{"formula": "reaction Ru(chd)(CO)3(g) + 3 [AlH(CH3)2]2(g) → RuAl6(s) + chd(g) + 3 CO(g) + 6 CH3(g) + 6 CH4(g)", "case": "chd: 1,3-cyclohexadiene", "xc": "rev-vdW-DF2", "remark": "this method missed its lab check, putting depositions too far uphill", "electronic energy of reaction [eV]": 9.23, "thermodynamic driving force as ΔG of reaction at 200 °C, each gas at 1 bar [eV]": 1.55, "thermodynamic driving force as ΔG of reaction at 300 °C, each gas at 1 bar [eV]": 0.04, "thermodynamic driving force as ΔG of reaction at 400 °C, each gas at 1 bar [eV]": -1.43}
{"formula": "gas-phase dissociative electron attachment e⁻ + HfEt(NMe2)3 → HfEt(NMe2)2⁻ + NMe2", "xc": "B2GP-PLYP-D3(BJ)//ωB97X-D3(BJ)", "remark": "not checked against measurements", "thermochemical onset at 0 K [eV]": 4.04}
{"formula": "SiH2Cl* dissociation to SiHCl* + H* over Si-terminated HfSi(210) (lattice constants b < c < a)", "xc": "optB88-vdW//rev-vdW-DF2", "remark": "the same calculation in rev-vdW-DF2 missed its lab check", "energy barrier for the surface reaction from the adsorbed initial state [eV]": 0.37}
{"formula": "elementary step Al(CH3)2* + * → Al(CH3)* + CH3* on Mo(111)", "xc": "optB88-vdW//rev-vdW-DF2", "remark": "this method puts whole depositions too far uphill", "ΔE_rxn (species adsorbed separately) [eV]": -0.03}
{"formula": "one extra H2O molecule (intact or dissociated into two OH groups) in amorphous In-Ga-Zn-O (In:Ga:Zn = 2:1:3)", "case": "at a site beside a void where it rests at charge 0 as two hydroxyls, with O bonded to Zn at 2.01 Å, In at 2.18 Å, In at 2.30 Å, and O bonded to Zn at 1.92 Å, In at 2.13 Å", "xc": "HSE06", "remark": "a learned potential made the glass; not checked against measurements, and a related check on crystals missed; one site in one model", "energy difference ΔE (two hydroxyls minus intact molecule) [eV]": -0.90}
{"formula": "Ru(0001)/F/Ru(0001) sandwich (hcp Ru, 3.5 F atoms per nm²)", "case": "bottom-up layer sequence, 0° between close-packed rows", "xc": "GGA-PBEsol", "remark": "the same calculation in r2SCAN missed its lab check; an idealized interface; the parted faces rebuild", "interface-stack work of separation, weakest plane [J/m2]": 4.01}
{"formula": "gaseous MoO2ClI", "xc": "ωB97X-D3(BJ)", "total dipole moment [D]": 1.51}
{"formula": "Si dangling bond (backed by two Ge and one Si) with added CH3 near the interface of HfO2/SiO2 on Si0.75Ge0.25(001) strained to Si", "case": "0.6 Å into Si0.75Ge0.25 from interface 4, the lower-side (001) Si0.75Ge0.25–SiO2 interface", "xc": "r²SCAN", "remark": "one site in one model; the site was built around H, so may be tight; a lower structure may be missing; not checked against measurements", "passivation reaction energy (negative if exothermic) exchanging atoms with graphite and H2 molecules (Fermi level at mid-gap of Si0.75Ge0.25) [eV]": -1.03, "passivation reaction energy (negative if exothermic) from CH4, releasing 1/2 H2 (Fermi level at mid-gap of Si0.75Ge0.25) [eV]": 0.21}
{"formula": "non-crystalline In–Ga–Zn oxide with [In]:[Ga]:[Zn] = 1:4:1", "case": "In atom (bonded to 6 O at 2.09 to 2.29 Å), quenched structure 2, no defects", "xc": "HSE06 on r²SCAN geometries", "remark": "such values missed their lab check, which had only other elements; a learned potential made the glass", "¹¹⁵In quadrupole coupling C_Q (eQV_zz/h) [MHz]": -191}
{"formula": "gas-phase dissociation SH(NEtMe)⁺ → SH + NEtMe⁺ (rearranged)", "xc": "ωB97M-V//ωB97X-D3(BJ)", "remark": "not checked against measurements", "dissociation energy at 0 K [eV]": 0.04}
{"formula": "Se at the Σ9 (221)[1-10] symmetric tilt grain boundary in fcc Cu", "case": "one solute atom per 0.77 nm²", "xc": "r²SCAN", "remark": "not checked against measurements", "free-surface segregation energy, ΔE_seg^FS, relative to substitutional solute in bulk Cu, for the lowest-energy site on either fracture surface (negative = segregation favored) [eV]": -2.70}
{"formula": "clean (110) surface of molybdenum in comparison with amorphous TiO2 bearing 4.1 OH per square nanometer", "case": "initial uptake of MoCl5 after the inhibitor pyridine (100 Pa; a layer with a one-molecule gap in each cell wherever it stays), precursor partial pressure 10 Pa", "xc": "transition-state theory on optB88-vdW//r²SCAN+rVV10 (no better than guessing on published processes)", "remark": "r2SCAN+rVV10 missed its lab check on sticking probabilities; first steps on ideal surfaces, not a film's selectivity; one patch of a glass that a learned potential made; the limits are for a further step that takes 1 s or no time; this approach missed its lab check on selectivity; uptake on Mo(110) may be too high", "lower bound on the orders of magnitude by which uptake is faster on Mo(110) than on TiO2 at 550 °C": -1.8, "orders of magnitude by which uptake on Mo(110) is faster than on TiO2 at 550 °C, upper limit": 0.8}
{"formula": "an O vacancy near the interface of Al2O3 on 4H-SiC(0001)", "case": "4.3 Å into the amorphous Al2O3 from interface 2, the C face, (000-1), of 4H-SiC against Al2O3, at a site bonded to 3 Al", "xc": "HISS", "remark": "one site in one model; shallow levels aren't counted; a lower structure may be missing", "q(E_F = E_VBM), 4H-SiC [e]": 2, "equilibrium charge state at E_F = E_C in 4H-SiC [e]": 0.00}
{"formula": "one Xe atom on free-standing monolayer h-BN with a ten-atom hole (two fused rings) whose 8 rim atoms each carry one H", "case": "the relaxed defect's two sides differ, and one is called the upper", "xc": "HSE06-D3(BJ) on r²SCAN+rVV10 geometries", "remark": "r2SCAN+rVV10 missed its lab check on the few such cases measured; partly strain, at r2SCAN+rVV10's lattice constant", "transition-state energy E_TS for crossing the membrane, relative to the free gas [eV]": 0.68, "barrier to pass through the sheet from its physisorption well on the upper side [eV]": 0.87}
{"formula": "Au", "sg": "#225", "case": "Ag on Au's site at the top of the slip by 1/6[11-2] on (111)", "xc": "RPBE on r²SCAN geometries", "remark": "not checked against measurements", "ΔE_seg (site adjacent to the fault plane, nearest position, negative = segregation favored) [eV]": 0.013, "segregation energy at the lowest-energy site near the fault (negative = bound) [eV]": -0.001}
{"formula": "atomic O adsorbed on Al/Sc-terminated Al3Sc(111)", "xc": "rev-vdW-DF2", "minimum adsorbate–surface O–Al distance [Å]": 1.84, "minimum adsorbate–surface O–Sc distance [Å]": 2.03}
{"formula": "Si_Ir at the Σ3 (112)[1-10] STGB in CsCl-type IrAl", "case": "solute at the most compressed Ir site of the GB, 1 atom per 0.88 nm²", "xc": "r²SCAN", "remark": "not checked against measurements", "E_seg relative to a substitutional site in bulk IrAl (negative if bound) [eV]": -0.32}
{"formula": "atomic Cl adsorbed on Si-terminated CoSi2(111) precovered with 8.1 Cl per nm²", "case": "1.12 nm² cell", "xc": "optB88-vdW//rev-vdW-DF2", "remark": "the same calculation in rev-vdW-DF2 missed its lab check on clean surfaces; the surface itself rearranges", "adsorption energy ΔE_ads (exothermic negative) [eV]": -1.68, "change in adsorption energy relative to the clean surface (positive = weaker binding) [eV]": 1.48}
{"formula": "amorphous Al2O3 surface with an OH density of 7.2 nm⁻²", "case": "reaction [C6H13S]* + MoO2Cl2 → Cl* + [C6H13S]MoO2Cl at a full inhibitor layer of hexanethiol (bound by HexSH + OH* → C6H13S* + H2O; 4.5 per nm²), 1.11 nm² supercell", "xc": "ωB97M-V//r²SCAN+rVV10", "remark": "not checked against measurements; one patch of a glass that a learned potential made; the slab has a lower form", "E(adsorbed products) − E(separated reactants) [eV]": -0.39}
{"formula": "amorphous SiO2 surface with an OH density of 4.1 nm⁻²", "case": "reaction O-H* + Ru(PhEt)(Et-chd) → O-Ru(PhEt)(Et-chd·H)* (Ru(PhEt)(Et-chd) = (1-ethyl-1,4-cyclohexadiene)(ethylbenzene)ruthenium), 1.45 nm² surface unit cell, gas-phase pressure of 10 Pa", "xc": "transition-state theory on HSE06-D3(BJ)//r²SCAN+rVV10", "remark": "r2SCAN+rVV10 missed its lab check on sticking probabilities; a higher saddle may lie on the way; a lower path may exist; an approximate top, which may be no true saddle; one patch of a glass that a learned potential made; the adsorbed and transition states count from slightly different forms of the surface; the slab has a lower form", "Arrhenius activation energy of the reaction from the adsorbed state at 250 °C [eV]": 0.55, "log k (base 10, k in s⁻¹) for the surface reaction from the adsorbed state at 250 °C": 7.4, "lg(r_f / s⁻¹) per site, reverse reaction excluded, T = 250 °C": 3.9}
{"formula": "gas-phase ion-pair formation e⁻ + SiMe2(nBu) → SiMe(nBu)⁺ + CH3⁻ + e⁻", "xc": "PBE0-D3(BJ)//ωB97X-D3(BJ)", "remark": "not checked against measurements", "thermochemical onset at 0 K [eV]": 9.78}
{"formula": "β-Si3N4(0001) with mixed OH/NH termination (6.0 and 6.0 groups per nm², respectively)", "case": "MoO2Cl2 adsorbed on a full inhibitor layer of (dimethylamino)trimethylsilane (bound by SiMe3(NMe2) + H* → SiC3H9* + C2H7N; 2.0 per nm²), less one molecule per cell,, 1.50 nm² supercell", "xc": "r²SCAN+rVV10", "remark": "not checked against measurements; the slab has a lower form", "energy change on adsorption of the intact molecule (negative if bound) [eV]": -0.76}
{"formula": "N dangling bond (backed by two Si and one Ga) near the interface of Si3N4 on the polar faces of GaN", "case": "1.1 Å into the amorphous Si3N4 from interface 1, the Ga face, (0001), of GaN against Si3N4, total charge 0, reaction: N• + H2 → N-H + H", "xc": "HISS", "remark": "one path at one site in one model; the released atom ends up bonded, not free; an end point may not be fully relaxed; more than one step, with one saddle converged; not checked against measurements", "ΔE‡ (forward) [eV]": 0.18}
{"formula": "NH2NH adsorbed on Rh(111) precovered with 6.0 Cl per nm²", "case": "1.01 nm² cell", "xc": "r²SCAN+rVV10//rev-vdW-DF2", "remark": "the same calculation in rev-vdW-DF2 missed its lab check on clean surfaces; the slab's lower magnetic state isn't used", "formation energy relative to NH3(g) and H2(g) [eV]": 0.74, "change in adsorption energy relative to the clean surface (positive = weaker binding) [eV]": 0.32}